First-principles data

PBEsol ΔSCF on r2SCAN+rVV10 geometries predicts that a surface Si atom (bonded to H and 2 Si, and to C of the adsorbate; 0.1 Å above the adsorbate-free surface's top heavy atom) beside reacted hexafluorobutadiene (split into C4F5 (on Si) and F (on Si)) on H-terminated Si(100)-(2×1) (one H per dimer atom) (θ = 0.85 nm⁻²) (remark: its lab check passed, but had no case like this; other products may be lower) has a Si 2p3/2 core-level binding energy (CLBE, from the surface's pre-adsorption vacuum level, aligned to one measured peak) of 104.52 eV and a Si 2p3/2 binding energy shift relative to the substrate peak of 0.53 eV.